DFT results

Ba2GeSe4 (space group Ama2)
functional: r2SCAN+rVV10
theoretical density: 4.91 g/cm³
E_hull (compound itself excluded from the hull): 37 meV per atom
cohesion energy: 4.33 eV/atom

lutetium stannate (Lu2Sn2O7) (space group Fd-3m)
functional: r2SCAN+rVV10
theoretical density: 8.57 g/cm³
E_hull (compound itself excluded from the hull): -25 meV per atom
cohesion energy: 6.15 eV/atom

MoTi (space group Pm-3m)
functional: r2SCAN meta-GGA
theoretical density: 7.62 g/cm³
cohesion energy: 5.16 eV/atom
density of states at the Fermi level: 1.814 per eV per atom

Ni7PdSi8 (space group P-1)
functional: DFT (PBEsol)
theoretical density: 6.32 g/cm³
E_hull (compound itself excluded from the hull): 13 meV per atom
density of states at the Fermi level: 0.27 per eV per atom

FeV (space group Fd-3m), no spin
functional: r2SCAN meta-GGA
theoretical density: 7.77 g/cm³
cohesion energy: 4.38 eV/atom
density of states at the Fermi level: 2.363 per eV per atom

Ag8In8OTe15 (space group C2)
functional: HSEsol
theoretical density: 6.14 g/cm³
E_hull (compound itself excluded from the hull): 56 meV per atom

HfMoNi6 (space group P-6m2)
functional: r2SCAN meta-GGA
theoretical density: 10.80 g/cm³
E_hull (compound itself excluded from the hull): 41 meV per atom
cohesion energy: 5.23 eV/atom
density of states at the Fermi level: 0.62 per eV per atom

P4Ti7 (space group C2/m)
functional: r2SCAN meta-GGA
theoretical density: 4.67 g/cm³
E_hull (compound itself excluded from the hull): -10 meV per atom
cohesion energy: 5.44 eV/atom
density of states at the Fermi level: 0.64 per eV per atom